## amorphous InGaZnO4 (cooled at 270 K/ps), In atom (with a share of the trapped electrons; neighbours O at 2.07, 2.09 and 2.26 Å; nearest metal Ga at 2.63 Å; 3.97 Å from the defect) at interstitial H (charge -1; as a hydroxyl; nearest metals Ga at 2.2 Å, Ga at 2.3 Å, Ga at 2.6 Å, Zn at 2.7 Å and Ga at 2.8 Å)
HSE06 ΔSCF on r2SCAN geometries results
remark: not checked against measurements; a learned potential made the glass; metals trap two of the electrons, and in HSE06 such forms are almost never as stable as charge +1; includes a lasting rearrangement of the glass; without the cell's charged background, about 0.2 eV higher per unit of positive charge
indium 3d core-level binding energy minus its mean value in the film without defects: 0.02 eV